adsorbed CH₄ on a bare α-Al₂O₃ (0001) surface (0.73 intact molecules per nm²) was studied in ωB97M-V//r2SCAN+rVV10, where its adsorption energy (negative if bound) equals -0.37 eV.
Within RPBE-D3//r2SCAN+rVV10, benzotriazole adsorbed on Si(100)-(2×1), with one OH and one H on each dimer, and every OH on the same side of the row (0.85 intact molecules per nm²) (remark: not checked against measurements) is found to have an adsorption energy (negative if bound) of -0.84 eV.
Within vdW-DF2, SiMeCl3 adsorbed on bare RuAl(110) (1.00 intact molecules per nm²) (remark: the same calculation in r2SCAN+rVV10 missed its lab check; at best metastable, as a reacted form is lower in r2SCAN+rVV10) is found to have an adsorption energy (negative if bound) of -0.49 eV.
EtSH adsorbed on α-cristobalite SiO2(101) with 2.4 OSiMe3 and 2.4 OH per nm² (0.61 intact molecules per nm²) was studied in CCSD(T)-corrected RPA+rSE//r2SCAN+rVV10 (remark: not checked against measurements; one of several forms of this termination), where its adsorption energy (negative if bound) equals -0.48 eV.
Within ωB97M-V//r2SCAN+rVV10, SiMe3(OH) adsorbed on amorphous HfO2 with 6.7 OH per nm² (0.84 intact molecules per nm²) (remark: not checked against measurements; one small patch, and a learned potential made the glass) is found to have an adsorption energy (negative if bound) of -1.35 eV.
Within HSE06-D3//r2SCAN+rVV10, InMe3 adsorbed on bare InP(110) (coverage 0.68 per nm², intact) (remark: the same calculation in r2SCAN+rVV10 missed its lab check; partly dissociated, with a bond stretched by over 18%; at best metastable, as a reacted form is lower in r2SCAN+rVV10) is found to have an adsorption energy (negative if bound) of -1.62 eV.
Within rev-vdW-DF2, HCl adsorbed on bare TiN(111), ending in Ti (coverage 1.08 per nm², intact) (remark: the same calculation in r2SCAN+rVV10 missed its lab check; at best metastable, as a reacted form is lower in r2SCAN+rVV10) is found to have an adsorption energy (negative if bound) of -0.37 eV.
BBr3 adsorbed on bare Cu(111) (coverage 1.14 per nm², intact) was studied in r2SCAN+rVV10 (remark: this method missed its lab check; at best metastable, as a reacted form is lower in r2SCAN+rVV10), where its adsorption energy (negative if bound) equals -1.36 eV.
MoOI₂ adsorbed on Mo(110) already carrying 8.0 O adatoms per square nanometre (cell cross-section 1.12 nm^2) was studied in rev-vdW-DF2 (remark: this method missed its lab check on clean surfaces; the layer rearranges into a higher form than its reference, and a lower one may exist), where its adsorption energy (negative if bound) equals -4.61 eV.
CH2F2 adsorbed on Ru(0001), with a full layer of H in fcc hollows (coverage 0.99 per nm², intact) was studied in vdW-DF2 (remark: not checked against measurements), where its adsorption energy (negative if bound) equals -0.20 eV.
NH₃ adsorbed on Rh(111) already carrying 6.0 NH adsorbates per square nanometre (cell cross-section 1.01 nm^2) was studied in optB88-vdW//rev-vdW-DF2 (remark: the same calculation in rev-vdW-DF2 missed its lab check on clean surfaces), where its adsorption energy (negative if bound) equals -0.70 eV and its change in adsorption energy from the clean surface (positive if weaker) equals 0.43 eV.
Within optB88-vdW//rev-vdW-DF2, CH₃Cl* on Si-terminated C54-TiSi₂(111) (remark: the same calculation in rev-vdW-DF2 missed its lab check) is found to have an adsorption energy (negative if bound) of -0.34 eV and a formation energy (against CH4(g), HCl(g) and H2(g)) of 0.49 eV.